We ran LAK on r2SCAN geometries on F-43m InAs with [Se_As] = 1.1×10²¹ cm⁻³ (6.25% of As sites) (periodic array of neutral dopants, at the undoped r2SCAN+rVV10 lattice, no spin-orbit coupling) (remark: not checked against measurements; the sampled k-points may miss some valleys) and found that its Fermi level referenced to the CBM in the charged, jellium-compensated undoped cell with as many conduction electrons is 1.318 eV. When 4H-SiC:P (P63mc, [P] = 1.0×10²¹ cm⁻³, 2.08% of Si sites) (periodic array of neutral dopants, site beside 4 C (quasi-cubic), at the undoped r2SCAN lattice, site symmetry 3m, no spin-orbit coupling) is calculated with TASK on r2SCAN geometries (remark: not checked against measurements; another form is close in energy, and other methods may prefer it), the Fermi level position with respect to the conduction band edge (E_F − E_c) is 0.376 eV. We ran LAK on r2SCAN geometries on β-Ga2O3 (C2/m) with 5.56% Br occupancy of the O sublattice (N_Br = 3.2×10²¹ cm⁻³) (periodic array of neutral dopants, site beside 3 Ga (1 of them tetrahedral), at the undoped r2SCAN lattice, no spin-orbit coupling) (remark: not checked against measurements; forms that distort the whole host were lower) and found that its E_F − E_C (rigid-band approximation, undoped host at the same electron concentration) is 1.880 eV and its rigid-band density of states at the Fermi level of the undoped host at the same electron concentration is 3.6e+21 per eV per cm³. When F-43m SiGe with [Bi_Ge] = 1.5×10²¹ cm⁻³ (6.25% of Ge sites) (ordered alloy, periodic array of neutral dopants, at the undoped r2SCAN lattice, no spin-orbit coupling) is calculated with HSE06 on r2SCAN geometries (remark: not checked against measurements; the Fermi level is uncertain; the sampled k-points may miss some valleys), the Fermi level position with respect to the conduction band edge (E_F − E_c) is 0.384 eV. When ZnO:Ti (P63mc, [Ti] = 1.2×10²¹ cm⁻³, 2.78% of Zn sites) (periodic array of neutral dopants, at the undoped r2SCAN lattice, no spin-orbit coupling) is calculated with HSE06 on r2SCAN geometries (remark: not checked against measurements), the E_F − E_C (rigid-band approximation, undoped host at the same electron concentration) is 1.663 eV and the rigid-band density of states at the Fermi level of the undoped host at the same electron concentration is 2.9e+21 per eV per cm³. We ran HSE06 on r2SCAN geometries on diamond-cubic Ge (Fd-3m) with 3.12% of its atoms replaced by Te (1.4×10²¹ cm⁻³) (periodic array of neutral dopants, at the undoped r2SCAN lattice, no spin-orbit coupling, conduction band edge taken at L) (remark: not checked against measurements; the sampled k-points may miss some valleys) and found that its Fermi level position with respect to the conduction band edge (E_F − E_c) is 0.558 eV. We ran TASK on r2SCAN geometries on Si3Ge:Bi (P-4m2, [Bi] = 7.5×10²⁰ cm⁻³, 6.25% of Ge sites) (ordered alloy, periodic array of neutral dopants, at the undoped r2SCAN lattice, no spin-orbit coupling) (remark: not checked against measurements; the sampled k-points may miss some valleys) and found that its Fermi level position with respect to the conduction band edge (E_F − E_c) is 0.593 eV. We ran TASK on r2SCAN geometries on Fd-3m Si_(1−x)Sb_x with x = 0.781% (3.9×10²⁰ substitutional Sb atoms per cm³) (periodic array of neutral dopants, at the undoped r2SCAN lattice, no spin-orbit coupling) (remark: not checked against measurements) and found that its E_F − E_C (rigid-band approximation, undoped host at the same electron concentration) is 0.168 eV and its rigid-band density of states at the Fermi level of the undoped host at the same electron concentration is 4e+21 per eV per cm³. We ran LAK on r2SCAN geometries on β-Ga2O3 (C2/m) with Sn on 1.67% of the Ga sites (6.3×10²⁰ cm⁻³) (periodic array of neutral dopants, site beside 6 O, at the undoped r2SCAN lattice, site symmetry m, no spin-orbit coupling) (remark: not checked against measurements) and found that its Fermi level referenced to the CBM in the charged, jellium-compensated undoped cell with as many conduction electrons is 0.820 eV. When Si3Ge in the P-4m2 structure with 12.5% Bi occupancy of the Ge sublattice (1.5×10²¹ cm⁻³) (ordered alloy, periodic array of neutral dopants, at the undoped r2SCAN lattice, no spin-orbit coupling) is calculated with HSE06 on r2SCAN geometries (remark: not checked against measurements), the E_F − E_C (rigid-band approximation, undoped host at the same electron concentration) is 0.540 eV and the rigid-band density of states at the Fermi level of the undoped host at the same electron concentration is 6.8e+21 per eV per cm³.